Q: What does r²SCAN give for rhenium incorporated on the niobium sublattice (ReNb) in Nb₂SrBa₃O₉ [P3̄m1] (25% Re substitution)?
A: The total spin moment per cell is 2 μB.

Q: What does r2SCAN+rVV10 give for hafnium incorporated on the copper sublattice (HfCu) in CuBC₄N₄ [P4̄3m] (site fraction 1/4)?
A: The total spin moment per cell is 1 μB and the maximum site-projected spin moment is 0.210 μB.

Task: estimate the TM result for bismuth incorporated on the scandium sublattice (BiSc) in ScYO₂ [R3̄m] (site fraction 1/7) (remark: doubtful).
Answer: total spin moment per cell 0.287 μB and maximum site-projected spin moment 0.026 μB

Q: What does r²SCAN give for gold incorporated on the cadmium sublattice (AuCd) in chalcopyrite CdSiAs₂ [I4̄2d] (site fraction 1/10)?
A: The total spin moment per cell is 0.926 μB and the maximum site-projected spin moment is 0.142 μB.